clean (010) surface of β-Ga2O3, Si atom (in SiH2; bonded to 2 H, and to 2 O of the surface) of reacted SiH2I2 (split into SiH2 (on O) and 2 × I (on Ga)), 0.73 nm⁻² coverage
functional: r²SCAN+rVV10
remark: the surface is metastable, as it has a lower form; other products may be lower
shortest bond length Si-H: 1.47 Å
longest bond length Si-H: 1.55 Å
shortest bond length Si-O (to the surface): 1.60 Å
longest bond length Si-O (to the surface): 1.66 Å
height above the adsorbate-free surface's top heavy atom: 1.1 Å

β-Si3N4(0001) surface with 6.0 NH2 and 6.0 NH groups per nm², Si atom (in H8NSi3; bonded to 3 H and N; one of 2 alike) of the adsorbed product of the step N-H* + SiH3(NSi2H6) → N-SiH2(NSi2H6)* + H2, 0.67 nm⁻² coverage
functional: r²SCAN+rVV10
remark: the product may have lower forms
shortest bond length Si-H: 1.48 Å
longest bond length Si-H: 1.49 Å
bond length Si-N: 1.73 Å
height above the adsorbate-free surface's top heavy atom: 3.0 Å

bare cubic TaN(100), distorted, Si atom (bonded to 3 H and Si) of intact adsorbed Si2H6, coverage 0.65 per nm²
functional: r²SCAN+rVV10
remark: the thin slab distorts; the surface is metastable, as it has a lower form; at best metastable, as a reacted form is lower
shortest bond length Si-H: 1.48 Å
longest bond length Si-H: 1.50 Å
bond length Si-Si: 2.35 Å
height above the adsorbate-free surface's top heavy atom: 2.8 Å